Calculated properties

Q: What does MS-B86bl give for cubic HgKCsTe (#216) (remark: doubtful)?
A: The hole effective mass (harmonic mean over directions) is 1.092 m₀.

Q: What does GGA-PBEsol give for rhombohedral caesium dichlorobromide (#166)?
A: The hole effective mass (harmonic mean over directions) is 1.972 m₀, the Hill-averaged shear modulus G_H is 6.59 GPa, the Hill-averaged Young's modulus is 16.87 GPa, the elastic modulus C11 is 23.12 GPa and the elastic modulus C12 is 9.33 GPa.

Q: What does AM05 give for orthorhombic SnSiO4 (#17)?
A: The hole effective mass (harmonic mean over directions) is 2.810 m₀.

Task: estimate the GLLB-SC result for Ge4I3Br5 (Cm) (remark: doubtful).
Answer: hole effective mass (harmonic mean over directions) 1.555 m₀

Q: What does HLE17 give for trigonal SnZr2S3Se3 (#156)?
A: The hole effective mass (harmonic mean over directions) is 0.342 m₀.

Task: estimate the r2SCAN+D3(BJ) result for monoclinic P2Se (#11) (remark: doubtful: the gap is so narrow that the bands may be inverted).
Answer: hole effective mass (harmonic mean over directions) 0.397 m₀

Q: What does GGA-PBEsol give for rhombohedral Mg4HgSe2Te3 (#160)?
A: The hole effective mass (harmonic mean over directions) is 0.230 m₀.

Q: What does GGA-PBEsol give for rhombohedral Cd4MgSSe4 (#160)?
A: The hole effective mass (harmonic mean over directions) is 0.246 m₀.

Q: What does GGA-PBEsol give for monoclinic CaSrO4 (#5)?
A: The hole effective mass (harmonic mean over directions) is 1.495 m₀, the Hill-averaged shear modulus G_H is 39.67 GPa, the Hill-averaged Young's modulus is 103.2 GPa, the Poisson's ratio from the Hill-averaged bulk and shear moduli is 0.301 and the polycrystalline longitudinal sound velocity is 5.974 km s⁻¹.

Q: What does GGA-PBEsol give for rhombohedral strontium hexafluorogermanate (#166)?
A: The hole effective mass (harmonic mean over directions) is 2.801 m₀, the Hill-averaged shear modulus G_H is 22.26 GPa, the Hill-averaged Young's modulus is 59.76 GPa, the elastic modulus C11 is 82.51 GPa and the elastic modulus C12 is 56.03 GPa.

Q: What does optB88-vdW give for orthorhombic Li2SiSSe2 (#36)?
A: The hole effective mass (harmonic mean over directions) is 0.915 m₀.

Task: estimate the GGA-PBEsol result for rhombohedral Zn3CdSe3Te (#160).
Answer: hole effective mass (harmonic mean over directions) 0.197 m₀

Q: What does r²SCAN give for rhombohedral Al5PSb4 (#160)?
A: The hole effective mass (harmonic mean over directions) is 0.231 m₀.

Q: What does GGA-PBEsol give for orthorhombic SnPbMg2Se4 (#25)?
A: The hole effective mass (harmonic mean over directions) is 0.277 m₀, the Hill-averaged shear modulus G_H is 29.94 GPa, the Hill-averaged Young's modulus is 76.61 GPa, the Poisson's ratio from the Hill-averaged bulk and shear moduli is 0.279 and the polycrystalline longitudinal sound velocity is 4.059 km s⁻¹.

Q: What does r²SCAN give for Ca5MgTe6 (P31m)?
A: The hole effective mass (harmonic mean over directions) is 0.375 m₀ and the highest Γ-point phonon frequency of the simulation cell is 207.7 cm^-1.

Q: What does GGA-PBEsol give for NaNCO (R3m)?
A: The hole effective mass (harmonic mean over directions) is 2.441 m₀.

Task: estimate the GGA-PBEsol result for orthorhombic Al2SrTe2Se2 (#30).
Answer: hole effective mass (harmonic mean over directions) 0.381 m₀, Hill-averaged shear modulus G_H 17.70 GPa, Hill-averaged Young's modulus 44.20 GPa, highest Γ-point phonon frequency of the simulation cell 400.2 cm^-1, mixing enthalpy with respect to P4/nbm SrAl2Te4 and P4/nbm SrAl2Se4 19.06 meV atom⁻¹ and Poisson's ratio from the Hill-averaged bulk and shear moduli 0.249

Task: estimate the r2SCAN+D3(BJ) result for trigonal AcLi2NaP2 (#164).
Answer: hole effective mass (harmonic mean over directions) 0.466 m₀

Task: estimate the GGA-PBEsol result for ScAgSSe (R3m).
Answer: hole effective mass (harmonic mean over directions) 0.360 m₀, Hill-averaged shear modulus G_H 20.55 GPa, Hill-averaged Young's modulus 56.37 GPa, elastic modulus C11 99.85 GPa and elastic modulus C12 44.90 GPa

Task: estimate the r2SCAN+D3(BJ) result for tetragonal SiGe3S8 (#121).
Answer: hole effective mass (harmonic mean over directions) 1.000 m₀, highest Γ-point phonon frequency of the simulation cell 581.8 cm^-1 and mixing enthalpy with respect to P42/nmc GeS2 and P42/nmc SiS2 -0.436 meV atom⁻¹

Task: estimate the r²SCAN result for Li2BaCaSbAs (C2/m).
Answer: hole effective mass (harmonic mean over directions) 0.221 m₀, highest Γ-point phonon frequency of the simulation cell 397.1 cm^-1 and mixing enthalpy with respect to P-3m1 Li2BaCaAs2 and P-3m1 Li2BaCaSb2 15.07 meV atom⁻¹

Task: estimate the mBEEF result for BiZnAsO (R-3m).
Answer: hole effective mass (harmonic mean over directions) 0.324 m₀

Task: estimate the r²SCAN result for monoclinic InTlSe2O6F2 (#6).
Answer: hole effective mass (harmonic mean over directions) 1.425 m₀ and highest Γ-point phonon frequency of the simulation cell 848.0 cm^-1

Task: estimate the rMGGAC result for As4O2SeS3 (P1).
Answer: hole effective mass (harmonic mean over directions) 0.680 m₀